* HgRe₂O₈ in P3̄: DD-r2SCANH with spin-orbit coupling excess of the least direct gap over the band gap by DD-r2SCANH 0.13 eV
* YCo₄Ni in P6/mmm: r²SCAN volume 13.7 Å³/atom
* Pb₃SnO₂F₄ in P2₁/m: PBE net moment 0.00 μB/atom
* LuNi in Pnma: r²SCAN density 10.53 g/cm³, energy above competing phases -48 meV/atom, cohesive energy 4.94 eV/atom, states at Fermi level 0.58 per eV per atom
* Lu3O4I in Cmcm: PBE energy of formation -3.15 eV/atom
* barium zirconium borate in R3̄m: HSE06 net moment 0.00 μB/atom
* FLiBe in I4̄2d, start: r²SCAN: G0W0 from r2SCAN least direct gap by G0W0 from r2SCAN 13.51 eV, excess of the least direct gap over the band gap by G0W0 from r2SCAN 0.00 eV
* NaRh₂H₆ in P6̄m2: r²SCAN density 3.60 g/cm³, energy above competing phases 196 meV/atom, cohesive energy 2.88 eV/atom, states at Fermi level 0.32 per eV per atom
* Mg₃SiS₄Br₂ in I4₁/amd: r²SCAN density 2.67 g/cm³, energy above competing phases 415 meV/atom, cohesive energy 3.46 eV/atom
* 1H-CaAlSi: PBE density 2.36 g/cm³, energy above competing phases 2 meV/atom, cohesive energy 3.69 eV/atom, states at Fermi level 0.35 per eV per atom
* LaCrO3 in Im-3: r2SCAN+U density 6.76 g/cm³, energy above competing phases 23 meV/atom; vs observed: LaCrO3 (Pnma): density = 6770 kg/m³ (298 K, theoretical density from lattice constants)
* SmRu in Pnma: PBE bulk modulus 82 GPa
* ordered Rb₀.₅Na₀.₅O in Pmmn: r²SCAN calculated band gap 2.76 eV
* cesium nickel bromide in Pm3̄m, transition: Néel: r2SCAN+rVV10 fit to orders, Monte Carlo Néel temperature by the fit to orders 534 K; vs observed: CsNiBr3 (P63/mmc): Néel temperature = 14.25 K (upper of two successive magnetic transitions (TN1))
* K₂NaAlAs₂ in Ibam: PBE volume 28.0 Å³/atom
* La2CdIrO6 in P21/c: PBE energy of formation -2.13 eV/atom